Simulation summary

1. reactant-side complex on the gas-phase pathway from Al(CH3)3 + Si(OH)(OSiH3)3 to Al(OSi(OSiH3)3)(CH3)2 + CH4, singlet; second reactant: a molecular model of a lone silanol; surface modeled: silica: ωB97X-D3(BJ) r_Al–C (bond cleaved in the reaction) 1.98 Å, Al-C Mayer bond order (bond broken by the reaction) 1.04, r_H–O (bond cleaved in the reaction) 0.96 Å, H-O Mayer bond order (bond broken by the reaction) 0.89, d(Al–O) for the bond formed by the reaction 2.02 Å, bond order (Mayer) of the Al–O bond formed on going from reactants to products 0.40